Simulation summary

Within r2SCAN+rVV10, amorphous HfO2-TiO2-Ta2O5 (26 mol% TiO2 and 4.2 mol% Ta2O5, balance HfO2) (remark: a learned potential made the glass) is found to have an ε∞ of 4.60 and a relative permittivity εr (static) of 21.1.
amorphous Ta2O5-SiO2-TiO2-HfO2 (26.8 mol% SiO2, 22.5 mol% TiO2 and 9.9 mol% HfO2, balance Ta2O5) was studied in r2SCAN+rVV10 (remark: a learned potential made the glass), where its ε∞ equals 3.97 and its relative permittivity εr (static) equals 16.0.
Within r2SCAN+rVV10, amorphous Sn0.65In0.24Zn0.11O1.77 (remark: a learned potential made the glass) is found to have an ε∞ of 4.36 and a relative permittivity εr (static) of 16.5.
amorphous Hf49Al29Zr22 oxynitride with 45% N was studied in r2SCAN+rVV10 (remark: a learned potential made the glass), where its ε∞ equals 5.38 and its relative permittivity εr (static) equals 22.4.
amorphous B2O3-SiO2-P2O5 (34.1 mol% B2O3 and 17.4 mol% P2O5, balance SiO2) was studied in r2SCAN+rVV10 (remark: a learned potential made the glass; the cells have voids), where its ε∞ equals 2.20 and its relative permittivity εr (static) equals 4.01.
amorphous Nb2O5/Bi2O3-doped HfO2 (14.8 mol% Nb2O5 and 3.6 mol% Bi2O3) was studied in r2SCAN+rVV10 (remark: a learned potential made the glass), where its ε∞ equals 4.48 and its relative permittivity εr (static) equals 21.4.
amorphous Se43Te22Sb19Ge16 was studied in r2SCAN+rVV10 (remark: a learned potential made the glass), where its ε∞ equals 10.3 and its relative permittivity εr (static) equals 19.3.
amorphous Al2O3-CaO (39.9 mol% Al2O3, balance CaO) was studied in r2SCAN+rVV10 (remark: a learned potential made the glass), where its ε∞ equals 2.87 and its relative permittivity εr (static) equals 9.96.